Calculated properties

Formula & Space group & System & Functional & Remark & Result \\
\hline
Eu3HgSTe3 & R3m & +3% biaxial strain in the (11-20) plane & PBEsol & - & lattice constant a 4.407 Å; lattice constant c 44.50 Å; density 7.337 g/cm³; mean distance to the nearest neighbour 3.038 Å; shortest distance from Hg to its first shell of neighbours 3.024 Å; longest distance from Hg to its first shell of neighbours 3.321 Å \\
WPd3Rh5 & Imm2 & - & PBEsol & - & volume 14.0 Å³ per atom \\
Co6Mn5Ge & Immm & - & PBEsol & - & formation energy -0.07 eV per atom \\
TaFePb2O6 & P4/mmm & ε_biax = -3.6% in the (110) plane, all other strains zero & LDA+U & not the ground state & net magnetic moment 0.50 μB per atom \\
HfSrO3 & R-3c & - & LDA & - & volume 13.1 Å³ per atom \\
Hf2TiVO8 & Imm2 & - & r²SCAN & - & largest spin moment on one atom 0.979 μB \\
Cr3Ta2C2N3 & P3m1 & - & r²SCAN & - & density of states within about 0.2 eV of the Fermi level 0.240 states/eV per atom \\
TiNiZn4Cd2 & P4/mmm & on the lattice of MnNiZn4Cd2 & LDA & - & density of states within about 0.2 eV of the Fermi level 0.382 states/eV per atom \\